First-principles data

Compound & Space group & Case & Method & Conduction-band effective mass [m₀] \\
\hline
Pb3Ge4S3Se4 & R3m & - & r2SCAN meta-GGA & 0.31 \\
MgZnC2N4 & R-3m & 1 + 1 superlattice & GGA-PBEsol & 0.85 \\
ordered Cs0.25K0.25Rb0.5LiTe & I4mm & - & GGA-PBEsol & 0.23 \\
lithium gallium oxide Li5GaO4 & P2/m & - & MS-PBEl & 0.53 \\
RhLiAgNaH6 & F-43m & - & r2SCAN meta-GGA & 0.86 \\
silver calcium tin chloride Ag2CaSnCl6 & R3 & - & vdW-DF3-opt2 & 1.59 \\
ordered Cs0.5Na0.5InBr2 & P2/m & - & BLYP & 0.47 \\
Au4Se4IBr3 & P1 & - & HLE16 & 0.54 \\
cesium potassium lead fluoride CsKPbF6 & P3m1 & - & GGA-PBEsol & 0.94 \\